* amorphous Ga2O3, O atom (neighbours Ga at 1.83 Å (which has 4 O), Ga at 1.92 Å (5 O), Ga at 1.99 Å (3 O); 3.23 Å from the defect) at an O vacancy (charge 0; the missing O was bonded to 3 Ga; nearest metals Ga at 1.6 Å, Ga at 1.6 Å, Ga at 3.0 Å, Ga at 3.1 Å and Ga at 3.8 Å), broadening = 1 eV, energy calibrated to expt. ZnO peak: r²SCAN with a full core hole (remark: not checked against measurements; a learned potential made the glass) peak cross-section of the O K-edge absorption (1st of 3 peaks) 1.25 Mb, peak cross-section of the O K-edge absorption (2nd of 3 peaks) 1.18 Mb, peak cross-section of the O K-edge absorption (3rd of 3 peaks) 0.41 Mb